Computed values

compound & symmetry & case & theory & remark & energy of substitution [eV] \\
\hline
SnZrTe & P4/nmm & Hf_Zr defect, on 1 of 8 sublattice sites & DFT (PBE) & - & 0.5 \\
AlB2-type YB2 & P6/mmm & Zr_Y defect, on 1 of 8 sublattice sites & DFT (r2SCAN) & - & -1.0 \\
AlIn5As6 & P1 & Si_As defect (site 4 of 6), on 1 of 12 sublattice sites & DFT (r2SCAN) & - & 1.9 \\
InGa5PAs5 & P3m1 & S substituting for As (site 4 of 5), 1 in 15 & PBE+D3(BJ) & doubtful: it includes the strain energy of another functional's geometry & -0.1 \\